DFT results

hydroxylated α-cristobalite SiO₂(101) (single silanols, 4.9 OH/nm²), band of the torsion of OH bonded to Si (one mode per cell) at the reacting site before the step O-Ru(C5H5)(CO)2* + H2O → O-Ru(OH)(CO)2* + CpH (earlier: RuCpEt(CO)2 binds at O-H and loses Et as C2H6), 1.6 nm² cell
functional: rev-vdW-DF2
remark: not checked against measurements; less sure, as it couples to atoms that were held
surface-normal component of the infrared intensity per cell: 5.1 km/mol